rhombohedral Ag3K2CsSb2 in R-3m
functional: r²SCAN + spin-orbit coupling
valence spin splitting: 0.00 meV
valence spin splitting coefficient α: 0.00 eV Å
conduction spin splitting: 0.00 meV
conduction spin splitting coefficient α: 0.00 eV Å

TlSbSe2 in P21/m
functional: r²SCAN + spin-orbit coupling
valence spin splitting: 0.00 meV
valence spin splitting coefficient α: 0.00 eV Å
conduction spin splitting: 0.00 meV
conduction spin splitting coefficient α: 0.00 eV Å

HgZrI2 in R3m
functional: r²SCAN + spin-orbit coupling
valence spin splitting: 110 meV
conduction spin splitting: 0.00 meV
conduction spin splitting coefficient α: 0.21 eV Å

CsRb2TlCl6 in R-3
functional: r²SCAN + spin-orbit coupling
valence spin splitting: 0.00 meV
valence spin splitting coefficient α: 0.00 eV Å
conduction spin splitting: 0.00 meV
conduction spin splitting coefficient α: 0.00 eV Å

monoclinic OsRuTe4 in P2/m
functional: r²SCAN + spin-orbit coupling
valence spin splitting: 0.00 meV
valence spin splitting coefficient α: 0.00 eV Å
conduction spin splitting: 0.00 meV
conduction spin splitting coefficient α: 0.00 eV Å

monoclinic C7H5NO3S in P21/c
functional: r²SCAN + spin-orbit coupling
valence spin splitting: 0.00 meV
valence spin splitting coefficient α: 0.00 eV Å
conduction spin splitting: 0.00 meV
conduction spin splitting coefficient α: 0.00 eV Å

triclinic C15H12ClF2N3O3 in P-1
functional: r²SCAN + spin-orbit coupling
valence spin splitting: 0.00 meV
valence spin splitting coefficient α: 0.00 eV Å
conduction spin splitting: 0.00 meV
conduction spin splitting coefficient α: 0.00 eV Å

monoclinic C14H14CdN6O3S2 in C2/c
functional: r²SCAN + spin-orbit coupling
valence spin splitting: 0.00 meV
valence spin splitting coefficient α: 0.00 eV Å
conduction spin splitting: 0.00 meV
conduction spin splitting coefficient α: 0.00 eV Å

monoclinic C9H9BrO3 in P21
functional: r²SCAN + spin-orbit coupling
valence spin splitting: 0.00 meV
conduction spin splitting: 0.00 meV

cubic CsYSe2O6 in Pa-3
functional: r²SCAN + spin-orbit coupling
valence spin splitting: 0.00 meV
valence spin splitting coefficient α: 0.00 eV Å
conduction split off energy: 0.091 eV
conduction spin splitting: 0.00 meV
conduction spin splitting coefficient α: 0.00 eV Å

rhombohedral Cs2GeTe3O12 in R-3m
functional: r²SCAN + spin-orbit coupling
valence spin splitting: 0.00 meV
valence spin splitting coefficient α: 0.00 eV Å
conduction spin splitting: 0.00 meV
conduction spin splitting coefficient α: 0.00 eV Å

C18H8N4O2 in C2/m
functional: r²SCAN + spin-orbit coupling
valence spin splitting: 0.00 meV
valence spin splitting coefficient α: 0.00 eV Å
conduction spin splitting: 0.00 meV
conduction spin splitting coefficient α: 0.00 eV Å

monoclinic ZrIn2S3 in P21/m
functional: r²SCAN + spin-orbit coupling
valence spin splitting: 0.00 meV
valence spin splitting coefficient α: 0.00 eV Å
conduction spin splitting: 0.00 meV
conduction spin splitting coefficient α: 0.00 eV Å

Cs6Br2ClF3 in C2/m
functional: r²SCAN + spin-orbit coupling
valence spin splitting: 0.00 meV
valence spin splitting coefficient α: 0.00 eV Å
conduction spin splitting: 0.00 meV
conduction spin splitting coefficient α: 0.00 eV Å

orthorhombic Tl2FrF7 in Cmmm
functional: r²SCAN + spin-orbit coupling
valence spin splitting: 0.00 meV
valence spin splitting coefficient α: 0.00 eV Å
conduction spin splitting: 0.00 meV
conduction spin splitting coefficient α: 0.00 eV Å

rhombohedral Sc4Ba3O9 in R-3m
functional: r²SCAN + spin-orbit coupling
valence spin splitting: 0.00 meV
valence spin splitting coefficient α: 0.00 eV Å
conduction spin splitting: 0.00 meV
conduction spin splitting coefficient α: 0.00 eV Å

La3BiO3 in C2/m
functional: r²SCAN + spin-orbit coupling
valence spin splitting: 0.00 meV
valence spin splitting coefficient α: 0.00 eV Å
conduction spin splitting: 0.00 meV
conduction spin splitting coefficient α: 0.00 eV Å

monoclinic zirconium triselenide (ZrSe3) in P21/m
functional: r²SCAN + spin-orbit coupling
valence spin splitting: 0.00 meV
valence spin splitting coefficient α: 0.00 eV Å
conduction spin splitting: 0.00 meV
conduction spin splitting coefficient α: 0.00 eV Å

monoclinic Ga3LaCaOS6 in P21
functional: r²SCAN + spin-orbit coupling
valence spin splitting: 0.00 meV
valence spin splitting coefficient α: 0.06 eV Å
conduction spin splitting: 0.00 meV

tetragonal beryllium imide (BeNH) in P4/nmm
functional: r²SCAN + spin-orbit coupling
valence spin splitting: 0.00 meV
valence spin splitting coefficient α: 0.00 eV Å
conduction spin splitting: 0.00 meV
conduction spin splitting coefficient α: 0.00 eV Å

YCd4O(BO3)3 in Cm
functional: r²SCAN + spin-orbit coupling
valence spin splitting: 1 meV
valence spin splitting coefficient α: 0.05 eV Å
conduction spin splitting: 0.00 meV

α-tetraphosphorus tetrasulfide
functional: r²SCAN + spin-orbit coupling
valence spin splitting: 0.00 meV
valence spin splitting coefficient α: 0.00 eV Å
conduction spin splitting: 0.00 meV
conduction spin splitting coefficient α: 0.00 eV Å

rhombohedral CuLi4At5 in R3m
functional: r²SCAN + spin-orbit coupling
valence spin splitting: 0.00 meV
conduction spin splitting: 1 meV
conduction spin splitting coefficient α: 0.15 eV Å

NaBaSc(BO3)2 in R-3
functional: r²SCAN + spin-orbit coupling
valence spin splitting: 0.00 meV
valence spin splitting coefficient α: 0.00 eV Å
conduction spin splitting: 0.00 meV
conduction spin splitting coefficient α: 0.00 eV Å

orthorhombic Ca2KBr5 in Immm
functional: r²SCAN + spin-orbit coupling
valence spin splitting: 0.00 meV
valence spin splitting coefficient α: 0.00 eV Å
conduction spin splitting: 0.00 meV
conduction spin splitting coefficient α: 0.00 eV Å

monoclinic YCs3F6 in P21/c
functional: r²SCAN + spin-orbit coupling
valence spin splitting: 0.00 meV
valence spin splitting coefficient α: 0.00 eV Å
conduction spin splitting: 0.00 meV
conduction spin splitting coefficient α: 0.00 eV Å

tetragonal PdKRbH2 in I4mm
functional: r²SCAN + spin-orbit coupling
valence spin splitting: 0.00 meV
conduction spin splitting: 6 meV

orthorhombic MgLiNa2H5 in Cmc21
functional: r²SCAN + spin-orbit coupling
valence spin splitting: 0.00 meV
conduction spin splitting: 0.00 meV

orthorhombic NaSeF5 in Pnma
functional: r²SCAN + spin-orbit coupling
valence spin splitting: 0.00 meV
valence spin splitting coefficient α: 0.00 eV Å
conduction spin splitting: 0.00 meV
conduction spin splitting coefficient α: 0.00 eV Å

tetragonal AlMg30CuO32 in P4/mmm
functional: r²SCAN + spin-orbit coupling
valence spin splitting: 0.00 meV
valence spin splitting coefficient α: 0.00 eV Å
conduction spin splitting: 0.00 meV
conduction spin splitting coefficient α: 0.00 eV Å

monoclinic C11H17NO4 in Cc
functional: r²SCAN + spin-orbit coupling
valence spin splitting: 0.00 meV
conduction spin splitting: 0.00 meV

monoclinic In2(C2O4)3·6H2O in P21/c
functional: r²SCAN + spin-orbit coupling
valence spin splitting: 0.00 meV
valence spin splitting coefficient α: 0.00 eV Å
conduction spin splitting: 0.00 meV
conduction spin splitting coefficient α: 0.00 eV Å